compound & symmetry & system & theory & remark & result \\
\hline
m-HfO$_{2}$ & - & $\mathrm{V_{O}}$-$\mathrm{V_{Hf}}$ complex, O site with Hf coordination number 3 and average bond distance 2.08 Å, supercell moment 0 μB for charge -2, 1 μB for charge -3, metastable atomic arrangement for charge -3 & hybrid DFT (HSE06) & the host also self-traps holes; such values missed their lab check & full width at half maximum of the emission band at 0 K for hole capture at charge -3 0.54 eV \\
4H-SiC & - & $\mathrm{V_{Si}}$-$\mathrm{As_{Si}}$ complex, on two quasi-cubic Si lattice sites, total spin moment 2 μB in the -1 charge state and 1 μB in the -2 charge state & HISS & the spin is unsure; such values missed their lab check & emission FWHM at 0 K for electron capture in charge state -1 0.44 eV; full width at half maximum of the emission band at 0 K for hole capture at charge -2 0.43 eV \\
InGaZnO$_{4}$ (indium gallium zinc oxide) & P2/m, no. 10 & $\mathrm{V_{Ga}}$-$\mathrm{Hf_{In}}$ complex, ordered cation arrangement, at the In site with 6 O nearest neighbours, mean distance 2.19 Å, net magnetization 1 μB in charge state -1 and 0 μB in charge state -2 & DD-r2SCAN & such values missed their lab check & full width at half maximum of the emission band at 0 K for hole capture at charge -2 0.44 eV \\
rutile TiO$_{2}$ & - & $\mathrm{Tc_{Ti}}$, overall spin moment 2 μB when the defect charge is -1, 3 μB when it is -2 & hybrid DFT (HSE06) & depends on the cell's size; the host also self-traps holes; such values missed their lab check & full width at half maximum of the emission band at 0 K for hole capture at charge -2 0.49 eV \\